Computed values

PbGeSi<sub>6</sub> (Amm2) by PET-OMat-S (machine-learned potential) → E<sub>form</sub> 0.19 eV per atom
Cs<sub>2</sub>HgSnSe<sub>4</sub> (I-4) by HSE06 → E<sub>form</sub> -0.84 eV per atom
In<sub>3</sub>GaAs<sub>2</sub>Sb<sub>2</sub> (C2/m) by LDA (remark: doubtful: it includes the strain energy of another functional's geometry) → E<sub>form</sub> -0.01 eV per atom
NaNO<sub>2</sub> (sodium nitrite) (Imm2) by AM05 → E<sub>form</sub> -1.09 eV per atom; vs lab value: formation enthalpy -359 kJ/mol (rhombic, 298 K)
Ba<sub>2</sub>ZnPb (Fm-3m) by SevenNet-0 (machine-learned potential) → E<sub>form</sub> -0.45 eV per atom
TaCoCu<sub>4</sub> (F-43m) by PET-OMat-S (machine-learned potential) → E<sub>form</sub> 0.10 eV per atom
Cs2CaI2Cl2 (I4/mmm) by r²SCAN+D3(BJ) → E<sub>form</sub> -2.23 eV per atom
SrRu<sub>2</sub>Ga<sub>3</sub> (P6/mmm) by PBEsol → E<sub>form</sub> -0.30 eV per atom
SrCa<sub>2</sub>PbTe<sub>3</sub>Se (Pm) by r²SCAN-L → E<sub>form</sub> -1.58 eV per atom
Lu<sub>2</sub>InGe (Amm2) by HSE06 (remark: doubtful: it includes the strain energy of another functional's geometry) → E<sub>form</sub> -0.67 eV per atom
AuIn<sub>2</sub>AsTe<sub>2</sub> (I-4m2) by PET-OMAD-S (machine-learned potential) → E<sub>form</sub> -0.16 eV per atom
FeCoSn<sub>2</sub>Si<sub>2</sub> (C2) by PET-OMat-S (machine-learned potential) → E<sub>form</sub> 0.01 eV per atom